{"compound": "first intermediate in the cleavage of the Zr–O bond of the ZrO2 cluster model Zr(OH)F2-OZr(OH)3 by HF in aqueous solution", "system": "3 further explicit waters, etchant at 1 mol/L, a path on which the metal first binds the new group; at this point: with the bond whole and a new group other than water on the metal", "method": "ωB97M-V/SMD//B3LYP-D4", "Wiberg bond index of the Zr–O bond to the leaving group": 0.85, "net atomic charge of the zirconium centre from intrinsic atomic orbitals [e]": 1.82, "IAO charge on the leaving O [e]": -0.84}